Hf$_{2}$MoO$_{6}$ (hafnium molybdenum oxide) in P-1, no. 2 was studied in r²SCAN+U, where its Pugh ratio (K/G) equals 2.09, its compressional wave velocity equals 6.58 km s⁻¹, its transverse sound velocity equals 3.56 km s⁻¹, its average speed of sound equals 3.97 km s⁻¹, its Debye temperature (Θ$_{D}$) equals 529 K and its minimum phonon thermal conductivity equals 1.5 W/(m·K).
Within DFT-r2SCAN, SrZnSbF in P4/nmm, no. 129 is found to have a Pugh ratio (K/G) of 2.75, a compressional wave velocity of 3.69 km s⁻¹, a transverse sound velocity of 1.83 km s⁻¹, an average speed of sound of 2.05 km s⁻¹, a Debye temperature (Θ$_{D}$) of 218 K and a minimum phonon thermal conductivity of 0.52 W/(m·K).
Within r²SCAN+rVV10, SnN$_{2}$Se$_{2}$ in C2/m, no. 12 is found to have a Pugh ratio (K/G) of 1.55, a compressional wave velocity of 2.81 km s⁻¹, a transverse sound velocity of 1.66 km s⁻¹, an average speed of sound of 1.83 km s⁻¹, a Debye temperature (Θ$_{D}$) of 188 K and a minimum phonon thermal conductivity of 0.40 W/(m·K).
MgTa$_{2}$(P$_{2}$O$_{7}$)$_{3}$ in P2$_{1}$/c, no. 14 was studied in DFT-r2SCAN, where its Pugh ratio (K/G) equals 0.78, its compressional wave velocity equals 5.22 km s⁻¹, its transverse sound velocity equals 3.59 km s⁻¹, its average speed of sound equals 3.91 km s⁻¹, its Debye temperature (Θ$_{D}$) equals 491 K and its minimum phonon thermal conductivity equals 1.2 W/(m·K).